Computed values

CsK3Mg2Pb2 [Pm], Tl substituting for Pb (7-fold site), 25% Tl; PBEsol; average DOS within approximately ±0.4 eV of the Fermi level 0.530 states/eV per atom
tetragonal K₄H₃F [I4/mmm], (100) facet, 11.0 Å slab; HSE06; E_vac − E_VBM 4.47 eV
Ni3ZnSi2 [P6/mmm], neutral Zn-on-Si antisite, 36-atom cell, from the pure elements; HSE06 (remark: doubtful: it includes the strain energy of another functional's geometry); defect formation enthalpy ΔH_f 1.13 eV
hexagonal Zr₄GaPN₂ [P6̄m2]; PET-OMat-S (machine-learned potential); lowest zone-center optical phonon frequency (negative if imaginary) 92.16 cm^-1